First-principles data

With DFT (r2SCAN), we obtain for GaNiSm3S7 (space group P6_3, hexagonal) a nearest neighbours (Ga–S) of 2.24 Å, a nearest neighbours (Ni–S) of 2.44 Å and a nearest neighbours (Sm–S) of 2.80 Å.
With DFT (r2SCAN), we obtain for WTa3Zr2 (space group R-3m, rhombohedral) a nearest neighbours (Ta–W) of 2.70 Å and a nearest neighbours (Zr–Ta) of 3.14 Å.
With DFT (r2SCAN), we obtain for Y2Ir2Sn (space group Immm) a nearest neighbours (Ir–Ir) of 2.56 Å, a nearest neighbours (Ir–Sn) of 2.72 Å and a nearest neighbours (Y–Ir) of 2.99 Å.
Calculations on Rb2AgCu2Cl6 (space group C2/m) with r2SCAN+U+rVV10 yield a nearest neighbours (Cu–Cl) of 2.19 Å, a nearest neighbours (Ag–Cl) of 2.51 Å and a nearest neighbours (Rb–Cl) of 3.31 Å.
With r2SCAN+rVV10, we obtain for K2Cu2MgCl6 (space group C2/m) a nearest neighbours (Cu–Cl) of 2.21 Å, a nearest neighbours (Mg–Cl) of 2.49 Å and a nearest neighbours (K–Cl) of 3.10 Å.
Calculations on CdSiTeO6 (space group P-31c, trigonal) with DFT (r2SCAN) yield a nearest neighbours (Si–O) of 1.80 Å, a nearest neighbours (Te–O) of 1.92 Å and a nearest neighbours (Cd–O) of 2.32 Å.
Calculations on Au5Pd6La (space group Immm, orthorhombic) with DFT (r2SCAN) yield a nearest neighbours (Pd–Au) of 2.77 Å and a nearest neighbours (La–Pd) of 2.90 Å.
With r2SCAN+rVV10, we obtain for SnPu3Rb4Te8 (space group R-3m, rhombohedral) a nearest neighbours (Pu–Te) of 3.12 Å, a nearest neighbours (Sn–Te) of 3.19 Å and a nearest neighbours (Rb–Te) of 3.60 Å.
With DFT (r2SCAN), we obtain for LaPd4Sb (space group Cmmm) a nearest neighbours (Pd–Sb) of 2.66 Å and a nearest neighbours (La–Pd) of 3.03 Å.
With DFT (r2SCAN), we obtain for NiTi4Zr (space group P4/mmm, tetragonal) a nearest neighbours (Ti–Ni) of 2.60 Å, a nearest neighbours (Ti–Ti) of 2.81 Å and a nearest neighbours (Zr–Zr) of 2.98 Å.
With DFT (r2SCAN), we obtain for ZnCuNiZr (space group F-43m, cubic) a nearest neighbours (Ni–Zn) of 2.65 Å, a nearest neighbours (Zr–Cu) of 2.65 Å and a nearest neighbours (Zr–Ni) of 2.65 Å.
With DFT (r2SCAN), we obtain for Ga3Mg (space group Pm-3m, cubic) a nearest neighbours (Mg–Ga) of 2.93 Å.
With DFT (r2SCAN), we obtain for RhAcKO3 (space group C2/m, monoclinic) a nearest neighbours (Rh–O) of 1.96 Å, a nearest neighbours (Ac–O) of 2.48 Å and a nearest neighbours (K–O) of 2.81 Å.
Calculations on ZnAgLa (space group C2/m, monoclinic) with DFT (r2SCAN) yield a nearest neighbours (Zn–Zn) of 2.64 Å, a nearest neighbours (Ag–Zn) of 2.71 Å and a nearest neighbours (La–Ag) of 3.18 Å.
Calculations on MnRb2O3 (space group Cmcm, orthorhombic) with r2SCAN+U yield a nearest neighbours (Mn–O) of 1.76 Å and a nearest neighbours (Rb–O) of 2.83 Å.
With DFT (r2SCAN), we obtain for Zn2Pt8Cr (space group C2/m, monoclinic) a nearest neighbours (Pt–Zn) of 2.65 Å and a nearest neighbours (Cr–Pt) of 2.70 Å.